Calculations on the (110) facet of tetragonal Pr<sub>2</sub>ScSi<sub>2</sub> (P4/mbm, No. 127) with r2SCAN yield a surface energy of 1.3 J/m2.